Simulation summary

Formula & Symmetry & Method & Result \\
\hline
Mg4CuAu2 & #166 & DFT-r2SCAN & electrons per atom (filled shells, Cu 3d) 9.9; band centre from the Fermi level (filled shells, Cu 3d) -3.03 eV; electrons per atom (filled shells, Au 5d) 9.8; band centre from the Fermi level (filled shells, Au 5d) -5.30 eV \\
Cs3PO4 & #62 & r2SCAN shifted to the HSE06 gap & refractive index at long wavelengths 1.65; electronic permittivity 2.73; refractive index at 589 nm 1.67; birefringence at long wavelengths 0.005; birefringence at 589 nm 0.005; Abbe number 56 \\
LaNiAlN & #129 & DFT-r2SCAN & nearest neighbours (Al–N) 1.89 Å; nearest neighbours (Ni–Al) 2.36 Å; nearest neighbours (La–N) 2.46 Å \\
KSrPuO4 & #8 & DFT-r2SCAN & volume 17.0 Å³/atom \\
EuZnPH & #186 & DFT-r2SCAN & wavelength (dip in reflectance) 690 nm; reflectance (dip in reflectance) 23 % \\
C16H20Br6N6O2Re & #2 & r2SCAN+rVV10 & volume 12.0 Å³/atom \\
La3Ge2Si2 & #12 & DFT-r2SCAN & nearest neighbours (Ge–Si) 2.41 Å; nearest neighbours (La–Ge) 3.09 Å; nearest neighbours (La–Si) 3.13 Å \\
Rb4PtO4 & #12 & DFT-r2SCAN & sizes of spin moments (with spin-orbit coupling, Pt) 0.59 μB \\
La9YSn2 & #123 & DFT-r2SCAN & energy of formation -0.34 eV/atom \\
Sc6Ge2AsSe3 & #12 & DFT-r2SCAN & mean Bader charge (Sc) 1.64 e; mean Bader charge (Ge) -1.89 e; mean Bader charge (As) -1.77 e; mean Bader charge (Se) -1.43 e \\
K2SmHoTe4 & #10 & r2SCAN+rVV10 & electrons per atom (filled shells, K 3p) 6.0; band centre from the valence band top (filled shells, K 3p) -13.78 eV; electrons per atom (filled shells, Sm 5d) 1.9; electrons per atom (filled shells, Ho 5d) 1.8; electrons per atom (filled shells, Te 5s) 1.7; band centre from the valence band top (filled shells, Te 5s) -10.13 eV \\
C13H13F3O2 & #2 & r2SCAN+rVV10 & mean electron mass 28.00 m_e \\
Ti3V2P3 & #193 & DFT-r2SCAN & states at the Fermi level per eV per atom of its element (Ti 3d) 1.18; states at the Fermi level per eV per atom of its element (V 3d) 0.66; states at the Fermi level per eV per atom of its element (P 3p) 0.095 \\
V2IrPd & Pmmn & DFT-r2SCAN & states at Fermi level with spin-orbit coupling 0.68 per eV per atom \\
Ba3W2O9 & #166 & DFT-HSE06 & calculated least direct gap 4.16 eV; calculated band gap with spin-orbit coupling 4.08 eV; calculated least direct gap with spin-orbit coupling 4.08 eV \\
Ba2Au4Sn3Sb & #115 & DFT-r2SCAN & electrons per atom (filled shells, Ba 5p) 6.0; band centre from the Fermi level (filled shells, Ba 5p) -13.74 eV; electrons per atom (filled shells, Au 5d) 9.7; band centre from the Fermi level (filled shells, Au 5d) -4.80 eV; electrons per atom (filled shells, Sn 5s) 1.7; band centre from the Fermi level (filled shells, Sn 5s) -7.26 eV \\
Ba2AgGaN & #11 & r2SCAN+rVV10 & absorption of a small sphere in water (400 to 700 nm) 22 μm²/μm³; absorption of a small sphere in water (700 to 1350 nm) 13 μm²/μm³ \\
LiTlCoF6 & #102 & r2SCAN+U & net moment 0.00 μB/atom \\
BaTi3(BO3)4 & #5 & r2SCAN+U & mean Bader charge (Ba) 1.63 e; mean Bader charge (Ti) 2.24 e; mean Bader charge (B) 2.42 e; mean Bader charge (O) -1.50 e \\
Cs4InSbCl12 & #123 & r2SCAN+rVV10 & energy above hull 0.0 meV/atom; cohesive energy 3.14 eV/atom; density 3.65 g/cm³; formation energy with spin-orbit coupling -1.793 eV/atom \\
Ce2Os2Si2C & #12 & DFT-HSE06 & sizes of the largest moments within atomic spheres (Ce) 0.94 μB \\
MgHgS2 & #156 & DFT-r2SCAN & bulk over shear modulus 3.42; longitudinal sound speed 4.07 km/s; transverse sound speed 1.86 km/s; mean sound speed 2.10 km/s; Debye temperature 216 K; minimum lattice thermal conductivity 0.52 W/(m K) \\
Ca3Y3N5 & #2 & DFT-HSE06 & calculated least direct gap 0.75 eV; calculated band gap with spin-orbit coupling 0.75 eV \\
CuCdCr4Se8 & #216 & DFT-r2SCAN & energy of formation -0.76 eV/atom \\